DFT results

dhcp FeH [P63/mmc] was studied in r2SCAN meta-GGA, where its average QTAIM charge of Fe equals 0.45 e and its average QTAIM charge of H equals -0.45 e. MnPd14Cu [P4/mmm] was studied in r2SCAN meta-GGA, where its net magnetization equals 0.41 T and its spin polarization at E_F equals -28 %. Within r2SCAN meta-GGA, Mg3Pd4Sn2 [P-3m1] is found to have a Drude plasma frequency of 5.95 eV, a r.m.s. Fermi speed of 8.92 ×10⁵ m/s, a figure of merit ρ_0λ of 13.0 ×10⁻¹⁶ Ω m², a minimum plasma frequency of 4.58 eV, a largest principal plasma frequency of 6.53 eV and an electrical resistivity times electron mean free path (ρ·λ) for transport along the best axis of 11.2 ×10⁻¹⁶ Ω m². Fr2SeBr6 [Fm-3m] was studied in r2SCAN+rVV10, where its energy separation ΔE to the next valence band equals 0.00 eV. Within r2SCAN meta-GGA, VRu2Be [P4/mmm] is found to have a Drude plasma frequency of 5.33 eV, a r.m.s. Fermi speed of 5.14 ×10⁵ m/s, a figure of merit ρ_0λ of 10.1 ×10⁻¹⁶ Ω m², a minimum plasma frequency of 4.04 eV, a largest principal plasma frequency of 5.87 eV and an electrical resistivity times electron mean free path (ρ·λ) for transport along the best axis of 8.83 ×10⁻¹⁶ Ω m². ZrFeAl4 [Pmma] was studied in r2SCAN meta-GGA, where its DOS(E_F) equals 0.34 per eV per atom. Within r2SCAN meta-GGA, Rh2ZrAl [Fm-3m] is found to have a 4d orbital population per Rh atom (occupied states) of 8.4, a DOS-weighted average of E − E_F over occupied Rh 4d states of -3.38 eV, a 4d orbital population per Zr atom (occupied states) of 2.9, a DOS-weighted average of E − E_F over occupied Zr 4d states of -3.60 eV, a 3p orbital population per Al atom (occupied states) of 2.2 and a DOS-weighted average of E − E_F over occupied Al 3p states of -3.84 eV. RbEuCr2O8 [C2/m] was studied in r2SCAN meta-GGA, where its net magnetization equals 0.32 T. Within r2SCAN+rVV10, CsHBrCl [Ima2] is found to have a theoretical band gap of 5.2 eV. TlP5 [Pmc21] was studied in r2SCAN meta-GGA, where its effective mass of electrons equals 0.91 m_e. C3H4N6O2 [P21/c] was studied in r2SCAN+rVV10, where its NN C–H separation equals 1.09 angstrom, its NN O–N separation equals 1.23 angstrom, its first-neighbor distance r(N–N) equals 1.30 angstrom and its NN C–N separation equals 1.32 angstrom. Within r2SCAN+U, Sr2TiNbO6 [P4/mmm] is found to have a dip position in the reflection spectrum of 660 nm and a reflectance R(λ_dip) of 0.0 %. Within r2SCAN meta-GGA, MnCoPt6 [P4/mmm] is found to have a Mn-3d N(E_F) per eV per Mn atom of 0.17, a Co-3d N(E_F) per eV per Co atom of 0.64 and a Pt-5d N(E_F) per eV per Pt atom of 0.88. Within r2SCAN meta-GGA, Hf2Zr8MnSb5 [I422] is found to have a 5d orbital population per Hf atom (occupied states) of 3.2, a DOS-weighted average of E − E_F over occupied Hf 5d states of -1.95 eV, a 4d orbital population per Zr atom (occupied states) of 3.2, a DOS-weighted average of E − E_F over occupied Zr 4d states of -1.74 eV, a 3d orbital population per Mn atom (occupied states) of 5.5 and a DOS-weighted average of E − E_F over occupied Mn 3d states of -2.86 eV. Sc2PdCuAl4 [Amm2] was studied in r2SCAN meta-GGA, where its Sc-3d N(E_F) per eV per Sc atom equals 0.63, its Pd-4d N(E_F) per eV per Pd atom equals 0.088, its Cu-3d N(E_F) per eV per Cu atom equals 0.066 and its Al-3p N(E_F) per eV per Al atom equals 0.19. Within r2SCAN meta-GGA, YMn2Si2C [P4/mmm] is found to have a bulk resistivity times mean free path along the axis where the product is largest of 25.7 ×10⁻¹⁶ Ω m².